Simulation summary

crystal & symmetry & observed & method & remark & B$_0$ [GPa] \\
\hline
W$_5$MoAl$_2$ & P$\bar{4}$m2, No. 115 & - & PET-OMat-S (machine-learned potential) & - & 239 \\
thortveitite (Sc2Si2O7) & C2/m & - & SevenNet-l3i5 (machine-learned potential) & - & 160 \\
Ti$_2$WMn$_3$ & P4/mmm, No. 123 & - & GGA-PBEsol & - & 231 \\
Zr3InC & Pm-3m & - & GGA-PBEsol & - & 144 \\
SrCa2Au & P4mm & - & GGA-PBEsol & - & 26 \\
Sr$_2$VInAl$_2$S$_8$ & P$\bar{4}$2m, No. 111 & - & GGA-PBEsol & - & 37 \\
Pt$_5$B$_2$ & C2/c, No. 15 & - & GGA-PBEsol & - & 254 \\
K$_5$AuI$_4$ & I4/mmm, No. 139 & - & GGA-PBEsol & - & 12 \\
Hf2Pt & Fd-3m & - & MACE-MPA-0 (machine-learned potential) & - & 140 \\
Mg$_3$La$_3$Pd$_2$In & P$\bar{6}$2m, No. 189 & - & SevenNet-l3i5 (machine-learned potential) & - & 54 \\
rock-salt LaTe & Fm-3m & bulk modulus = 60.6 GPa & HSE & - & 60 \\
Cd$_2$SnPbP$_3$Sb & P1, No. 1 & - & PET-MAD-S 1.6 (machine-learned potential) & - & 53 \\
Hf$_8$Al$_3$GaS$_2$ & P1, No. 1 & - & PET-OMAD-S (machine-learned potential) & doubtful: it relaxed to a cell whose proportions differ from the given one's by over 8% & 119 \\
FePd$_5$Cu$_6$ & Immm, No. 71 & - & MACE-MPA-0 (machine-learned potential) & - & 142 \\
Sb$_2$Te$_3$ & C2/m, No. 12 & Sb2Te3 (R-3m): bulk modulus = 44.8 GPa (single crystal) & PET-OMat-S+D3(BJ) (machine-learned potential) & - & 25 \\
MnFeNi$_2$ & Pmmm, No. 47 & - & PET-OMat-S (machine-learned potential) & not the ground state; doubtful: it relaxed to a cell whose proportions differ from the given one's by over 8% & 129 \\
NiPd3Au3Al & C2/c & - & PET-OMat-S (machine-learned potential) & - & 153 \\
orthorhombic YInO$_3$ & - & - & MACE-MPA-0 (machine-learned potential) & - & 147 \\
Cs$_2$Sr$_4$BiSbO$_{10}$ & C2/m, No. 12 & - & MACE-MPA-0 (machine-learned potential) & - & 79 \\
AgRh3Ni4Pt & Cm & - & PET-OMat-S (machine-learned potential) & - & 180 \\
HfNb$_2$AlC$_2$ & P6$_3$/mmc, No. 194 & - & GGA-PBEsol & - & 201 \\
Zr2GaN & R-3m & - & r²SCAN & - & 152 \\
MgSc$_5$Pt$_4$ & P4/mmm, No. 123 & - & PET-MAD-S 1.6 (machine-learned potential) & - & 91 \\
Cs$_2$BaSrTe$_2$F$_2$ & P4mm, No. 99 & - & LDA & - & 34 \\
AgGaP$_2$Se$_6$ & C2, No. 5 & - & MACE-MPA-0+D3(BJ) (machine-learned potential) & - & 37 \\
RhPd$_2$In$_6$ & P$\bar{3}$m1, No. 164 & - & GGA-PBEsol & - & 97 \\
Ni4Au2Sn7 & C2/m & - & GGA-PBEsol & - & 106 \\
AcBiLi$_2$RbSb & C2/m & - & r²SCAN & - & 24 \\
Tl$_2$PbI$_4$ & C2/m, No. 12 & - & GGA-PBEsol & - & 10 \\
Cd$_2$SSe & I$\bar{4}$2d, No. 122 & - & r²SCAN & - & 56 \\
Sr$_4$RuGaO$_8$ & Cmmm, No. 65 & - & SevenNet-l3i5 (machine-learned potential) & not the ground state & 112 \\
NaHgSe & C2/m, No. 12 & - & GGA-PBEsol & doubtful: it relaxed to a cell whose proportions differ from the given one's by over 8% & 14 \\